Simulation summary

compound, system, method, remark, result
bare β-Mo2N(001), "ordered monolayer of the thiol C8H18S (R-SH → RS* + ½ H2, R = octyl), 5.54 molecules per nm², 1 per cell", rev-vdW-DF2, r2SCAN+rVV10's magnetism here may be an artefact, number of gauche dihedrals in the tail chains 0 per cell; mean number of adsorbate–substrate bonds 3 per molecule; bond length ⟨r(S_mol–Mo_surf)⟩ 2.63 Å
"fluorinated anatase TiO2(101) with 5.2 terminal and 5.2 bridging F per nm², after replacement of 3.4 O per nm² by 2 F each", surface area of 1.16 nm² per cell, HSE06//r2SCAN+rVV10, "a rebuilt layer, which a real surface needn't reach", highest occupied energy level in the top half of the slab with respect to vacuum -10.62 eV; E_LUMO − E_vac for the upper half of the slab -6.61 eV
tetragonal GeO2, "N-for-O substitution neighboring a N-for-O substitution, most favourable atomic arrangement for each defect charge", r2SCAN, not checked against measurements, "relaxation volume for q = +2, E_F at the VBM 12.2 Å3; relaxation volume in charge state +2 with the Fermi level at the conduction band minimum 28.7 Å3; sensitivity of the defect formation energy to biaxial tensile strain in the (001) plane, charge state +2, electron chemical potential at the VBM -254 meV/%; minimum ∂E_form/∂ε over orientations, uniaxial tension along [100] with lateral relaxation, charge state +2, Fermi level at E_v -88 meV/%; formation energy change per unit tensile strain under [100] uniaxial stress, highest value over orientations, q = +2, E_F at the valence band maximum -46 meV/%"
GaN, "Cd-for-Ga substitution neighboring a Ga vacancy, spin-polarized, total moment 0 μB at charge state 0 and 1 μB at charge state -1, not the lowest-energy structure but a metastable one at charge state -1", HISS, "the same atoms are lower as another defect; a lower electronic state was found; from an extrapolated curve; such barriers missed their lab check, and real ones can be far lower", "height of the crossing point above the initial-state minimum in the configuration coordinate diagram, hole capture at q = -1 0.32 eV"